Computed values

TiCoCu2 in Pmmm, no. 47, -0.75% [100] uniaxial strain; MACE-MPA-0 (machine-learned potential); V/N: 12.7 Å3/atom
ordered Na0.6Li0.4F in R-3m, no. 166, +3% [0001] uniaxial strain; GGA-PBEsol; strain energy: 2.490 meV/atom; uniaxial stress σ (positive in tension): 2.922 GPa
ordered In0.6Ga0.4P in I-4m2, no. 119, +2.4% strain along [100], no Poisson relaxation; HSE03; calculated band gap: 1.15 eV
zinc chromite in I4_1/amd, no. 141; LDA (remark: doubtful: it includes the strain energy of another functional's geometry); enthalpy of formation: -2.16 eV per atom; vs experimental value: ZnCr2O4 (Fd-3m): formation enthalpy -1554 kJ/mol (298 K)
InGaAlN3 in Cm, no. 8; LDA (remark: doubtful: it includes the strain energy of another functional's geometry); enthalpy of formation: -0.80 eV per atom
ordered SnS1.5Se0.5 in Imm2, no. 44, +1.2% [100] uniaxial strain; GGA-PBEsol; calculated smallest direct gap: 0.706 eV
ordered Ta0.75Nb0.25NO in Cm, no. 8, (100) in-plane biaxial strain of -3%; HSE06@PBE; calculated smallest direct gap: 3.634 eV
AlBiSc2O6 in R32, no. 155; PW91; hole effective mass (harmonic mean over directions): 4.081 m_0